Calculated properties

Crystal & System & Functional & Result \\
\hline
wurtzite GaN with 25% Sc on the cation sublattice & (0001) film, -1% epitaxial strain, one Ga$_{36}$Sc$_{12}$N$_{48}$ SQS supercell & r2SCAN+rVV10 & V/N$_{cation}$ 23.73 Å³; lattice parameter ratio c/a 1.620; average internal parameter u 0.3796; average in-plane stress (positive = tensile, negative = compressive) -3.5 GPa \\
Sr and Sn co-doped wurtzite AlN (4.17% and 4.17% of cation sites, respectively) & zero stress, single Al$_{44}$Sr$_2$Sn$_2$N$_{48}$ SQS, homogeneous polarization switching via the nonpolar h-BN-like phase & r2SCAN+rVV10 & transition-state cell volume normalized per cation site 20.61 Å³; axial ratio c/a of the saddle-point configuration 1.284; calculated electronic band gap (at the transition state) 2.82 eV \\
cubic zinc-blende AlN with 8.33% of the cations substituted by B and 8.33% by Lu & 0 GPa, Al$_{40}$B$_4$Lu$_4$N$_{48}$ quasirandom supercell, single configuration & r2SCAN+rVV10 & V/N$_{cation}$ 20.83 Å³ \\
Si-substituted Al$_{0.67}$Sc$_{0.33}$N in the rocksalt structure (cation-site occupancy: 6.25% Si, 2.08% compensating vacancies) & 0 GPa, Al$_{28}$Sc$_{16}$Si$_3$N$_{48}$ quasirandom supercell, single configuration & r2SCAN+rVV10 & V/N$_{cation}$ 18.59 Å³ \\